First-principles data

trigonal GaAlAsSb(11-20) surface [P3m1] (4.2 Å thick film) was studied in PBEsol (remark: doubtful: it includes the strain energy of another functional's geometry), where its surface energy equals 0.50 J/m2.

Ni [Fm-3m] was studied in PW91, where its net moment equals 0.60 μB/atom. Experiment gives Ni (Fm-3m) a saturation moment per atom of 0.61 μB (fcc, 298 K).

Within optB88-vdW, an In substitutional on Sn (In<sub>Sn</sub>) (site 2 of 2) in trigonal Sn<sub>2</sub>SiGe<sub>3</sub> [P3m1] (on 1 of 8 sublattice sites) (remark: doubtful: it includes the strain energy of another functional's geometry) is found to have a substitution energy of 0.27 eV.

Within LDA, ZrSnGeSi3N8 [R3m] (remark: doubtful: it includes the strain energy of another functional's geometry) is found to have an energy of mixing from Sn2GeSi3N8 and Zr2GeSi3N8 in the R3m structure of 12.09 meV/atom.

The (001) surface of rock-salt AgCl [Fm-3m] (11.2 Å film) was studied in HSE06@PBE, where its electron affinity equals 4.20 eV. In experiments on AgCl (Fm-3m), the electron affinity is 3 eV.

A neutral Se-on-Mo antisite (site 1 of 4) in Mo4SSe7 [Pm] (24-atom cell) was studied in r2SCAN+rVV10 (remark: doubtful: the moment doesn't fit the electron count, so bands are partly filled on this k-mesh), where its net spin moment of the cell equals 0.625 μB and its largest spin moment on one atom equals 0.299 μB.

trigonal In<sub>3</sub>Al<sub>3</sub>P<sub>3</sub>Sb<sub>2</sub>As(10-10) surface [P31m] (18.9 Å thick film) was studied in LDA, where its ionization energy equals 4.60 eV.

Within GFN1-xTB (tight binding), an Al substitutional on Si (Al<sub>Si</sub>) in orthorhombic ordered Si<sub>0.5</sub>Ge<sub>0.5</sub> [Pmma] (on 1 of 16 sublattice sites) is found to have a calculated gap between filled and empty levels of 0.000 eV.